Relaxed structures from a DFT study of Mg on Ga's site at the Ga core of the 90° Shockley partial in GaSb (F-43m)

They can include metastable forms and reference structures, such as a clean host or a free molecule. Learned potentials proposed many of the starting structures, and made any amorphous part.

The defect in the dipole's cell (Ga287MgSb288, charge -1), relaxed in r2SCAN:
576
Lattice="21.2393 -21.3152 0.0118 23.7565 21.3152 -0.032 0 0 17.3492" pbc="T T T"
Sb 22.125 -18.209 0.011
Sb 24.495 -14.659 0.005
Sb 16.976 -14.638 0.01
Ga 19.487 -13.751 0.012
Sb 11.881 -11.092 0.019
Sb 19.446 -11.088 0.008
Ga 21.957 -10.208 0.005
Sb 29.424 -7.569 -0.005
Sb 21.985 -7.547 0.005
Ga 24.493 -6.657 0.002
Ga 31.914 -6.706 0.016
Ga 9.295 -6.627 0.014
Ga 16.981 -6.642 0
Sb 31.959 -4.057 0.014
Sb 9.206 -3.971 0.016
Sb 24.61 -3.996 0.001
Ga 4.15 -3.1 0.018
Ga 19.653 -3.105 -0.001
Ga 27.12 -3.097 -0.006
Sb 20.002 -0.457 -0.007
Ga 1.23 0.446 0.032
Sb 22.851 3.104 -0.003
Sb 38.35 3.063 0.006
Sb 15.514 3.244 -0.001
Ga 25.375 4.011 -0.003
Ga 40.848 4.017 -0.01
Ga 17.991 4.054 0.007
Sb 33.098 6.607 0.022
Sb 18.068 6.689 0.007
Sb 25.497 6.668 -0.001
Ga 28.018 7.548 0.002
Ga 35.628 7.528 -0.006
Ga 20.549 7.566 0
Sb 13.126 10.188 -0.013
Sb 20.574 10.214 0.003
Sb 28.058 10.21 -0.002
Ga 15.609 11.051 0.027
Ga 23.059 11.111 -0.006
Ga 30.575 11.097 0.011
Sb 23.022 13.766 -0.009
Sb 30.548 13.763 -0.006
Ga 18.051 14.579 -0.013
Ga 25.513 14.661 -0.012
Sb 25.409 17.317 -0.018
Ga 20.4 18.186 -0.016
Sb 3.772 -0.447 0.087
Ga 8.603 0.408 0.084
Ga 33.075 3.913 0.068
Sb 15.581 13.687 0.068
Ga 34.457 -3.263 0.183
Ga 14.918 0.687 0.353
Sb 34.972 -0.685 0.679
Ga 12.658 0.656 1.432
Sb 37.605 -0.648 1.928
Sb 13.247 -3.89 2.036
Sb 11.879 3.163 2.046
Ga 13.182 -6.569 2.108
Ga 15.868 -3.045 2.147
Sb 31.101 -0.496 2.121
Sb 23.73 -0.443 2.145
Ga 26.28 0.462 2.091
Ga 42.508 0.471 2.141
Ga 7.041 4.047 2.11
Ga 14.291 4.147 2.14
Ga 9.412 7.605 2.113
Ga 24.118 18.196 2.147
Sb 18.389 -18.193 2.178
Ga 20.882 -17.295 2.179
Sb 20.756 -14.642 2.175
Sb 28.191 -14.627 2.152
Ga 15.659 -13.794 2.179
Ga 23.251 -13.76 2.17
Sb 15.652 -11.106 2.17
Sb 23.204 -11.104 2.169
Sb 30.622 -11.087 2.154
Ga 33.124 -10.284 2.163
Ga 10.623 -10.16 2.194
Ga 18.178 -10.208 2.179
Ga 25.695 -10.21 2.168
Sb 33.111 -7.659 2.167
Sb 25.716 -7.556 2.168
Sb 10.634 -7.466 2.178
Sb 18.213 -7.535 2.184
Ga 20.741 -6.658 2.176
Ga 28.208 -6.675 2.161
Sb 5.453 -3.968 2.197
Sb 20.866 -3.995 2.18
Sb 28.302 -4.018 2.162
Ga 37.999 -3.26 2.167
Ga 30.795 -3.155 2.186
Ga 23.392 -3.093 2.166
Ga 7.962 -3.02 2.224
Sb 16.413 -0.426 2.236
Ga 18.905 0.444 2.2
Sb 4.599 3.1 2.167
Sb 19.151 3.101 2.175
Sb 26.637 3.108 2.151
Ga 36.937 3.862 2.168
Ga 21.644 4 2.171
Ga 29.207 3.97 2.16
Sb 29.295 6.644 2.162
Sb 36.885 6.571 2.155
Sb 21.763 6.657 2.169
Sb 14.353 6.758 2.174
Ga 31.84 7.508 2.205
Ga 16.846 7.561 2.177
Ga 24.259 7.563 2.168
Sb 16.854 10.194 2.19
Sb 24.302 10.222 2.167
Sb 31.868 10.202 2.178
Ga 19.328 11.089 2.172
Ga 26.807 11.118 2.165
Sb 19.288 13.735 2.17
Sb 26.784 13.78 2.161
Ga 21.761 14.638 2.161
Ga 29.293 14.684 2.167
Sb 21.649 17.29 2.15
Sb 23.768 20.853 2.155
Ga 35.585 -6.812 2.276
Ga 5.059 0.452 2.252
Sb 34.289 3.009 2.289
Sb 35.558 -4.182 2.371
Sb 7.639 -0.359 2.407
Ga 33.548 0.443 2.601
Sb 12.708 -0.384 3.933
Ga 12.092 -2.979 4.242
Sb 41.219 -0.466 4.242
Ga 29.873 0.449 4.243
Ga 38.651 0.452 4.203
Ga 10.675 4.109 4.237
Sb 22.129 -18.203 4.349
Ga 24.608 -17.307 4.349
Sb 16.973 -14.653 4.34
Sb 24.482 -14.657 4.343
Ga 19.485 -13.762 4.341
Ga 26.962 -13.772 4.335
Sb 19.45 -11.101 4.34
Sb 26.906 -11.125 4.336
Ga 14.399 -10.168 4.334
Ga 21.959 -10.218 4.337
Ga 29.385 -10.247 4.328
Sb 21.991 -7.558 4.337
Sb 29.377 -7.616 4.334
Sb 14.418 -7.479 4.312
Ga 31.878 -6.848 4.335
Ga 24.493 -6.659 4.333
Sb 31.879 -4.231 4.331
Sb 24.61 -4.002 4.329
Ga 19.628 -3.087 4.349
Ga 27.113 -3.107 4.327
Sb 27.385 -0.452 4.301
Ga 1.232 0.457 4.329
Sb 15.442 3.101 4.284
Sb 22.873 3.106 4.334
Sb 38.319 3.096 4.322
Sb 8.207 3.23 4.322
Ga 17.926 3.983 4.338
Ga 25.397 4.009 4.324
Ga 40.844 4.004 4.306
Sb 18.036 6.638 4.343
Sb 10.654 6.738 4.261
Sb 25.517 6.673 4.328
Ga 20.523 7.532 4.336
Ga 35.63 7.508 4.336
Ga 13.127 7.6 4.339
Ga 28.039 7.565 4.327
Sb 13.116 10.223 4.343
Sb 20.558 10.184 4.335
Sb 28.089 10.238 4.328
Ga 23.042 11.093 4.335
Ga 30.612 11.148 4.337
Sb 23.007 13.749 4.331
Sb 30.622 13.836 4.328
Ga 18.049 14.598 4.348
Ga 25.497 14.641 4.326
Sb 25.38 17.296 4.318
Ga 20.403 18.199 4.313
Sb 11.884 -11.109 4.354
Ga 16.962 -6.611 4.354
Ga 9.392 -6.493 4.356
Sb 39.21 -4.07 4.36
Sb 17.055 -3.939 4.365
Sb 9.416 -3.783 4.356
Ga 4.109 -3.116 4.35
Sb 3.736 -0.459 4.351
Sb 20.005 -0.441 4.415
Ga 15.19 0.428 4.406
Ga 22.549 0.454 4.356
Sb 30.435 3.065 4.357
Sb 33.092 6.594 4.405
Ga 15.616 11.032 4.367
Sb 15.599 13.659 4.407
Ga 34.289 -3.288 4.538
Ga 33.057 3.898 4.464
Ga 8.791 0.66 4.659
Sb 33.804 -0.693 5.056
Ga 11.062 0.642 5.697
Sb 31.155 -0.666 6.262
Sb 37.666 -0.501 6.438
Ga 42.475 0.454 6.417
Sb 11.814 3.133 6.385
Sb 18.36 -18.204 6.513
Ga 20.859 -17.308 6.517
Sb 20.74 -14.651 6.516
Sb 28.188 -14.617 6.52
Ga 15.71 -13.75 6.511
Ga 23.237 -13.769 6.514
Sb 15.681 -11.083 6.495
Sb 23.19 -11.112 6.512
Sb 30.629 -11.106 6.491
Ga 33.115 -10.253 6.524
Ga 10.626 -10.167 6.522
Ga 18.201 -10.2 6.508
Ga 25.68 -10.22 6.501
Sb 25.696 -7.57 6.506
Sb 33.106 -7.626 6.532
Sb 10.637 -7.472 6.521
Sb 18.235 -7.538 6.504
Ga 20.759 -6.66 6.506
Ga 28.188 -6.706 6.505
Ga 13.176 -6.558 6.498
Sb 28.251 -4.063 6.505
Sb 5.427 -4.001 6.507
Sb 20.885 -4.003 6.502
Sb 13.224 -3.867 6.496
Ga 30.741 -3.267 6.479
Ga 37.959 -3.166 6.511
Ga 23.41 -3.101 6.502
Ga 7.923 -3.043 6.501
Sb 23.762 -0.453 6.512
Ga 4.848 0.45 6.547
Ga 26.265 0.48 6.492
Sb 4.595 3.113 6.51
Sb 19.134 3.093 6.508
Sb 26.62 3.123 6.504
Ga 14.301 3.997 6.468
Ga 21.641 3.989 6.498
Ga 29.169 4.008 6.496
Ga 37.04 3.99 6.527
Ga 7.045 4.062 6.522
Sb 14.326 6.649 6.486
Sb 21.758 6.65 6.503
Sb 29.281 6.672 6.505
Sb 36.952 6.657 6.503
Ga 16.812 7.521 6.512
Ga 24.26 7.548 6.498
Ga 31.819 7.547 6.541
Ga 9.429 7.571 6.451
Sb 16.839 10.164 6.533
Sb 24.3 10.208 6.499
Sb 31.861 10.227 6.515
Ga 19.32 11.057 6.504
Ga 26.805 11.098 6.497
Sb 19.293 13.703 6.501
Sb 26.773 13.759 6.492
Ga 21.756 14.641 6.497
Ga 29.28 14.656 6.49
Sb 21.647 17.298 6.488
Ga 24.118 18.204 6.485
Sb 23.773 20.864 6.455
Ga 35.592 -6.802 6.58
Sb 35.564 -4.172 6.646
Ga 15.822 -3.011 6.559
Sb 7.331 -0.427 6.58
Ga 18.71 0.448 6.58
Sb 34.52 3.063 6.634
Sb 16.122 -0.354 6.734
Ga 35.236 0.49 6.94
Sb 11.043 -0.425 8.191
Ga 30.134 0.453 8.543
Sb 14.454 -7.53 8.638
Ga 11.711 -3.011 8.563
Sb 27.549 -0.454 8.598
Sb 41.381 -0.465 8.631
Ga 38.897 0.435 8.563
Sb 30.472 3.094 8.637
Ga 10.693 4.075 8.581
Sb 10.646 6.705 8.617
Sb 22.121 -18.206 8.686
Ga 24.6 -17.31 8.69
Sb 24.489 -14.653 8.681
Sb 16.976 -14.64 8.688
Ga 19.487 -13.751 8.69
Ga 26.957 -13.72 8.676
Sb 11.883 -11.095 8.696
Sb 19.446 -11.089 8.687
Sb 26.919 -11.078 8.673
Ga 14.411 -10.202 8.665
Ga 21.956 -10.208 8.683
Ga 29.412 -10.212 8.66
Sb 29.424 -7.566 8.672
Sb 21.985 -7.547 8.684
Ga 24.492 -6.657 8.679
Ga 31.914 -6.703 8.692
Ga 9.304 -6.623 8.689
Ga 16.988 -6.648 8.675
Sb 31.961 -4.052 8.69
Sb 39.203 -4.1 8.656
Sb 9.209 -3.962 8.686
Sb 17.112 -3.987 8.674
Sb 24.61 -3.995 8.679
Ga 4.137 -3.107 8.687
Ga 19.662 -3.109 8.675
Ga 27.119 -3.095 8.671
Sb 3.726 -0.457 8.74
Sb 20.035 -0.463 8.675
Ga 1.2 0.447 8.691
Ga 8.569 0.426 8.733
Ga 22.539 0.458 8.657
Sb 8.267 3.108 8.664
Sb 22.858 3.106 8.673
Sb 38.35 3.064 8.681
Sb 15.528 3.24 8.675
Ga 33.074 3.912 8.743
Ga 25.379 4.013 8.672
Ga 40.848 4.016 8.666
Ga 18.002 4.059 8.675
Sb 33.098 6.606 8.698
Sb 18.068 6.691 8.681
Sb 25.5 6.669 8.674
Ga 13.129 7.548 8.653
Ga 28.021 7.55 8.677
Ga 35.629 7.526 8.669
Ga 20.55 7.567 8.673
Sb 13.122 10.178 8.66
Sb 20.572 10.212 8.677
Sb 28.062 10.213 8.673
Ga 15.605 11.043 8.701
Ga 23.057 11.109 8.668
Ga 30.579 11.1 8.686
Sb 15.579 13.681 8.741
Sb 23.018 13.763 8.665
Sb 30.553 13.767 8.67
Ga 18.049 14.575 8.661
Ga 25.509 14.655 8.662
Sb 25.399 17.31 8.653
Ga 20.398 18.184 8.659
Ga 34.459 -3.263 8.86
Ga 14.98 0.674 8.974
Sb 34.975 -0.684 9.36
Ga 12.691 0.645 9.931
Sb 37.611 -0.65 10.6
Sb 13.236 -3.88 10.678
Sb 11.889 3.121 10.708
Sb 28.191 -14.624 10.824
Sb 15.652 -11.107 10.849
Sb 23.204 -11.104 10.847
Sb 30.627 -11.105 10.823
Ga 33.124 -10.288 10.835
Ga 25.694 -10.208 10.849
Sb 33.111 -7.662 10.839
Sb 25.715 -7.555 10.846
Ga 28.208 -6.674 10.838
Ga 13.179 -6.559 10.759
Sb 28.301 -4.017 10.839
Ga 38 -3.264 10.842
Ga 23.39 -3.093 10.844
Ga 15.857 -3.035 10.813
Sb 31.099 -0.495 10.796
Sb 23.73 -0.443 10.83
Ga 26.278 0.463 10.772
Ga 42.513 0.47 10.818
Sb 4.606 3.104 10.841
Sb 19.15 3.105 10.848
Sb 26.636 3.109 10.829
Ga 36.935 3.861 10.843
Ga 21.643 4.002 10.845
Ga 29.206 3.97 10.836
Ga 7.052 4.055 10.818
Ga 14.29 4.134 10.816
Sb 29.295 6.644 10.838
Sb 36.885 6.57 10.831
Sb 14.35 6.747 10.846
Sb 21.763 6.658 10.842
Ga 9.422 7.581 10.786
Ga 24.259 7.562 10.842
Sb 24.3 10.221 10.841
Ga 19.326 11.087 10.847
Ga 26.804 11.114 10.84
Sb 19.287 13.734 10.845
Sb 26.779 13.774 10.835
Ga 21.76 14.637 10.836
Ga 29.286 14.677 10.841
Sb 21.65 17.29 10.825
Ga 24.119 18.196 10.823
Sb 23.776 20.855 10.835
Sb 18.389 -18.194 10.855
Ga 20.881 -17.297 10.858
Sb 20.756 -14.644 10.853
Ga 15.659 -13.795 10.857
Ga 23.251 -13.76 10.851
Ga 10.622 -10.158 10.867
Ga 18.177 -10.207 10.857
Sb 10.635 -7.463 10.854
Sb 18.212 -7.534 10.865
Ga 20.74 -6.658 10.855
Sb 5.44 -3.979 10.866
Sb 20.864 -3.994 10.863
Ga 30.795 -3.153 10.862
Ga 7.946 -3.037 10.892
Sb 16.425 -0.42 10.903
Ga 5.015 0.449 10.884
Ga 18.912 0.449 10.863
Ga 31.84 7.509 10.88
Ga 16.842 7.557 10.851
Sb 16.852 10.19 10.864
Sb 31.867 10.203 10.853
Ga 35.585 -6.815 10.95
Sb 35.558 -4.184 11.047
Sb 7.566 -0.391 11.013
Sb 34.288 3.01 10.965
Ga 33.547 0.443 11.278
Sb 12.671 -0.388 12.414
Ga 12.102 -2.958 12.888
Sb 41.225 -0.464 12.921
Ga 29.872 0.449 12.92
Ga 38.652 0.451 12.88
Ga 10.686 4.058 12.938
Sb 10.659 6.701 12.929
Sb 22.133 -18.207 13.025
Ga 24.614 -17.315 13.027
Sb 16.973 -14.652 13.018
Sb 24.488 -14.663 13.019
Ga 19.486 -13.763 13.019
Ga 26.969 -13.778 13.014
Sb 11.882 -11.104 13.029
Sb 19.449 -11.101 13.017
Sb 26.91 -11.13 13.012
Ga 29.39 -10.256 12.997
Ga 14.394 -10.154 13.007
Ga 21.958 -10.218 13.015
Sb 21.989 -7.558 13.015
Sb 29.38 -7.623 13.005
Sb 14.406 -7.461 12.979
Ga 31.879 -6.85 13.009
Ga 24.491 -6.659 13.011
Ga 16.952 -6.6 13.028
Ga 9.387 -6.476 13.026
Sb 31.88 -4.233 13.004
Sb 39.212 -4.069 13.036
Sb 24.608 -4.002 13.007
Sb 17.037 -3.926 13.041
Sb 9.42 -3.767 13.024
Ga 4.116 -3.112 13.027
Ga 19.612 -3.08 13.025
Ga 27.111 -3.106 13.003
Sb 3.764 -0.453 13.034
Sb 27.384 -0.452 12.98
Ga 15.123 0.412 13.037
Ga 1.255 0.454 13.01
Ga 22.531 0.455 13.035
Sb 15.428 3.095 12.967
Sb 22.866 3.106 13.01
Sb 30.434 3.065 13.033
Sb 38.319 3.096 12.996
Sb 8.222 3.155 12.984
Ga 17.91 3.98 13.01
Ga 25.392 4.008 13
Ga 40.844 4.004 12.983
Sb 18.034 6.637 13.018
Sb 25.514 6.673 13.004
Ga 20.521 7.532 13.009
Ga 35.63 7.511 13.01
Ga 13.122 7.594 13.01
Ga 28.037 7.565 13.002
Sb 13.115 10.218 13.014
Sb 20.558 10.185 13.009
Sb 28.087 10.238 13.002
Ga 15.616 11.03 13.041
Ga 23.043 11.094 13.009
Ga 30.61 11.152 13.011
Sb 23.009 13.751 13.005
Sb 30.621 13.84 13.001
Ga 18.05 14.598 13.022
Ga 25.498 14.644 13.002
Sb 25.386 17.3 12.994
Ga 20.406 18.2 12.989
Sb 19.98 -0.433 13.096
Ga 33.056 3.9 13.14
Sb 33.092 6.596 13.08
Sb 15.6 13.658 13.081
Ga 34.289 -3.289 13.213
Ga 8.883 0.537 13.154
Sb 33.802 -0.695 13.731
Mg 11.185 0.565 14.481
Sb 31.154 -0.67 14.937
Sb 37.663 -0.501 15.113
Ga 42.488 0.455 15.097
Sb 11.86 3.18 15.114
Ga 14.307 4.054 15.144
Ga 9.437 7.561 15.114
Sb 23.795 20.869 15.139
Sb 18.363 -18.205 15.188
Ga 20.863 -17.311 15.191
Sb 20.743 -14.654 15.191
Sb 28.202 -14.641 15.19
Ga 23.242 -13.773 15.188
Ga 15.707 -13.742 15.185
Sb 15.676 -11.072 15.169
Sb 23.193 -11.116 15.186
Sb 30.632 -11.113 15.161
Ga 33.116 -10.256 15.196
Ga 10.622 -10.159 15.195
Ga 18.197 -10.194 15.182
Ga 25.683 -10.224 15.176
Sb 25.697 -7.574 15.18
Sb 33.107 -7.629 15.205
Sb 10.63 -7.464 15.191
Sb 18.228 -7.532 15.176
Ga 20.753 -6.656 15.18
Ga 28.189 -6.711 15.176
Ga 13.164 -6.533 15.167
Sb 28.252 -4.068 15.178
Sb 5.439 -3.989 15.185
Sb 20.876 -3.998 15.175
Sb 13.196 -3.842 15.177
Ga 30.741 -3.271 15.152
Ga 37.959 -3.166 15.185
Ga 23.403 -3.1 15.176
Ga 7.934 -3.022 15.18
Ga 15.793 -2.996 15.235
Sb 23.751 -0.451 15.189
Sb 7.4 -0.4 15.228
Ga 4.903 0.44 15.237
Ga 26.257 0.48 15.169
Sb 4.612 3.103 15.183
Sb 19.118 3.093 15.183
Sb 26.617 3.123 15.179
Ga 7.072 4.031 15.175
Ga 21.629 3.987 15.174
Ga 29.167 4.008 15.171
Ga 37.04 3.991 15.202
Sb 21.754 6.649 15.178
Sb 14.35 6.69 15.161
Sb 29.28 6.672 15.18
Sb 36.952 6.659 15.177
Ga 16.83 7.545 15.187
Ga 24.256 7.548 15.172
Ga 31.817 7.549 15.215
Sb 16.85 10.182 15.209
Sb 24.299 10.209 15.174
Sb 31.859 10.229 15.189
Ga 19.329 11.069 15.179
Ga 26.804 11.101 15.171
Sb 19.299 13.712 15.176
Sb 26.776 13.763 15.167
Ga 21.762 14.648 15.172
Ga 29.281 14.666 15.164
Sb 21.655 17.305 15.164
Ga 24.127 18.209 15.162
Ga 35.593 -6.803 15.254
Sb 35.564 -4.173 15.321
Ga 18.649 0.453 15.253
Sb 34.52 3.064 15.308
Sb 16.04 -0.335 15.406
Ga 35.231 0.49 15.612
Sb 11.081 -0.475 17.059
Ga 38.895 0.433 17.239
Ga 30.136 0.452 17.217
Ga 26.966 -13.733 17.34
Sb 26.923 -11.088 17.345
Ga 14.406 -10.189 17.341
Ga 29.413 -10.215 17.328
Sb 14.442 -7.513 17.311
Sb 39.204 -4.096 17.331
Sb 17.103 -3.982 17.341
Ga 11.709 -3.035 17.305
Sb 27.551 -0.456 17.269
Sb 41.379 -0.465 17.303
Ga 22.517 0.457 17.33
Sb 8.295 3.1 17.334
Sb 30.473 3.094 17.311
Ga 10.702 4.125 17.254
Sb 10.644 6.741 17.306
Ga 13.135 7.562 17.328
Ga 24.606 -17.317 17.353
